{"formula": "HgIn2Se3Te", "sg": "Cm, monoclinic", "xc": "PET-OMAD-S (machine-learned potential)", "incompressibility [GPa]": 32}
{"formula": "Ti4W5", "sg": "P-3m1", "xc": "EAM (force field)", "incompressibility [GPa]": 222}